DFT results

r²SCAN run on monoclinic Ca₃Al₂N₄ [P2₁/c], (001) facet, top layer N, then Ca finished: surface energy = 1.50 J/m²
r²SCAN run on monoclinic Hf₂NiP [P2₁/m], (10-1) facet, top layer NiP, then 2 Hf finished: surface energy = 1.90 J/m²